Compound	Symmetry	Theory	Result
CeMn2	No. 227	DFT (r2SCAN)	net magnetic moment μ 0.00 μB per atom
Mg2ThSe4	No. 66	hybrid DFT (HSE06)	theoretical energy band gap 2.16 eV
K2NaSc3Zr2O10	Cm	r2SCAN+rVV10	theoretical min. direct gap 4.85 eV
I2O5	No. 43	r2SCAN+rVV10	volume 15.6 Å³ per atom